Simulation summary

Task: estimate the RPBE//rev-vdW-DF2 result for the reaction Al(CH3CH(CH2)CH3)2Cl* → Al(CH3CH(CH2)CH3)Cl* + CH3CH(CH2)CH3* on Al-terminated D023-ZrAl3(110) (remark: no saddle, as the path falls straight to the products; the top lies below the separated reactants or products).
Answer: activation energy along the proposed path, from the adsorbed reactant -0.06 eV and maximum energy along the proposed reaction path, relative to the gas-phase reactant -0.22 eV

Task: estimate the hybrid DFT (HSE06) result for B at the C site with added H near the interface between SiO2 and 4H-SiC(11-20) (2.2 Å deep in the 4H-SiC, measured from interface 1) (remark: one site in one model; the passivant doesn't stay bonded at the defect; includes a wider rearrangement of the stack; its depth differs with its charge; this method missed its lab check).
Answer: thermodynamic transition level ε(+2/0) relative to the 4H-SiC valence band maximum 0.30 eV

Task: estimate the HSE06 on r2SCAN geometries result for an O atom (bonded to 4 In; 3.24 Å from the defect) at an O vacancy holding two H (charge 0; as two H on metals; the missing O was bonded to 3 In and 1 Ga; nearest metals Ga at 1.8 Å, In at 2.3 Å, In at 2.4 Å, In at 2.5 Å and In at 3.6 Å) in non-crystalline In–Ga–Zn oxide with [In]:[Ga]:[Zn] = 10:1:1 (remark: such values missed their lab check; a learned potential made the glass; includes a lasting rearrangement of the glass; the sign means little, as η is near 1).
Answer: nuclear quadrupole coupling constant C_Q of ¹⁷O -2.78 MHz

Q: What does ωB97X-D3(BJ) give for the gas-phase protolysis Pt(CH3)3Cp + N2H4 → Pt(NH2NH)(CH3)2Cp + CH4?
A: The molar reaction entropy ΔrS at T = 298 K and p = 1 bar is -35.0 J/(mol K) and the ΔZPE_rxn is -4.3 kJ/mol.

Task: estimate the LAK on r2SCAN geometries result for a metal with a share of the trapped electrons at an O vacancy (charge 0) in low-density a-InGaZnO4 model with ρ = 4.75 g·cm⁻³ (remark: such values missed their lab check, which had only other elements; a learned potential made the glass; some sites aren't minima in HSE06; some sites include a lasting rearrangement of the glass).
Answer: average magnitude of C_Q = e²qQ/h for ¹¹⁵In over 34 sites where the species is In 259 MHz, min. absolute ¹¹⁵In QCC (C_Q, 34 In sites) 113 MHz, ¹¹⁵In C_Q magnitude (max. of 34 In sites) 436 MHz, 1σ dispersion in the magnitude of C_Q (e²qQ/h) for ¹¹⁵In over 34 indium sites 87 MHz, site-averaged magnitude of C_Q for ¹¹⁵In coordinated to 3 O (16 sites) 292 MHz and site-averaged magnitude of C_Q for ¹¹⁵In coordinated to 4 O (16 sites) 227 MHz

Q: What does TASK give for interstitial Si near the interface of Si4O5N2 on Si(001) (1.2 Å into the Si from interface 1, bonded to 1 N + 1 O + 1 Si at charge +2, bonded to 1 N + 3 Si at charge 0) (remark: one site in one model; one charge is only metastable; the same calculation in HSE06 missed its lab check)?
A: The (+2/+1) charge transition level above the Si VBM is -0.02 eV.

Task: estimate the r2SCAN on HSE06 geometries result for the point defect Ti_Zr in monoclinic O2Zr (#14) (charge -1, spin 1/2, about C1 symmetry, nucleus: Ti with 7 O at 2.03 to 2.34 Å, part of the defect and with the most spin).
Answer: integrated spin magnetization in the atom's Voronoi volume 0.870 electrons

Task: estimate the rev-vdW-DF2 result for the band of the antisymmetric Hf-Cl stretch of Cl bonded to Hf (one mode per cell) at the reacting site after the step Zr-O-H* + HfCl4 → Zr-O-HfCl3* + HCl (earlier: ZrCl4 binds at O-H and loses Cl as HCl, then H2O replaces the grafted group's Cl with OH, releasing HCl (three times)) on Q³ α-cristobalite SiO2(101) surface (4.9 SiOH nm⁻²) (1.6 nm² supercell) (remark: not checked against measurements; the product may have lower forms; less sure, as it couples to atoms that were held).
Answer: infrared band strength per cell for out-of-plane polarisation 0.1 km/mol